| compound | space group | case | lab value | theory | remark | electron affinity [eV] |
|---|---|---|---|---|---|---|
| Cl₅Cs₂IrO (001) surface | Cmcm, No. 63 | 12.9 Å thick film | - | DFT-PBEsol | - | 5.3 |
| Na₂PtSe₂ (100) surface | Cmc2₁, No. 36 | 3.7 Å thick film | - | DFT-HSE06 | - | 2.8 |
| F₄In₂Pb | I4/mmm, No. 139 | ultrathin sheet, thickness of 2 layers | - | HISS+SOC | - | 3.4 |
| AcKSeTe (112̄0) surface | R3m, No. 160 | 7.0 Å thick film | - | HSE12 | - | 2.2 |
| CdCo₂F₆ (101̄1) surface | P3̄1m, No. 162 | 13.2 Å thick film | - | r2SCAN+rVV10 | - | 4.2 |
| AlO₃Sc (010) surface | P2₁/m, No. 11 | 8.1 Å thick film | - | DFT-HSE06 | - | 1.5 |
| AgCl (110) surface | P4₂/mnm, No. 136 | 17.5 Å thick film | AgCl (Fm-3m): electron affinity = 3 eV | DFT-HSE06 | doubtful: the cells may differ in a second way, such as a distortion that only some of them made, so their differences needn't come from the stated change | 4.5 |
| HfS2 | R-3m | sheet, 2 layers | - | r2SCAN+rVV10 | - | 5.2 |
| Cd4S3Se | C2/m | (010) surface, 3.9 Å film | - | BEEF-vdW | - | 4.6 |
| thortveitite-type As₂Mn₂O₇ (110) surface | - | 5.2 Å thick film | - | HSE12 | not the ground state | 3.7 |
| CsAgBr2 | P4/nmm | (001) surface, 10.1 Å film | - | DFT-PBEsol | - | 3.1 |
| BrILi₂ (110) surface | I4̄2d, No. 122 | 6.4 Å thick film | - | r2SCAN+D4 | - | 1.6 |